Computed values

La2PbSnO6 [R-3]
functional: GGA-PBEsol
bulk modulus: 93 GPa

AlInO3 [R32], uniaxial strain ∥ [0001]: +0.75%
functional: GGA-PBEsol
lowest optical phonon at the zone centre (negative if imaginary): 149.7 cm⁻¹
mean electronic relative permittivity: 4.128
long-wavelength refractive index (mean over directions): 2.032
birefringence (extraordinary less ordinary index): -0.073

Ni3PdGe4 [Pm], +1.5% shear strain between [001] and [010]
functional: GGA-PBEsol
density of states within about 0.2 eV of the Fermi level: 0.321 states/eV per atom
energy relative to the unstrained cell: 0.712 meV/atom
shear stress: 1.096 GPa

Zr4HfSe10 [R-3m]
functional: GGA-PBEsol
volume: 21.1 Å³/atom